DFT results

With HSE06, we obtain for W₄Cu₃ [P6/mmm] (same cell size and shape as Nb₄Cu₃) (remark: doubtful: the k-mesh, or the interpolation on it, may be too coarse) a density of states within about 0.2 eV of the Fermi level of 0.638 states/eV per atom.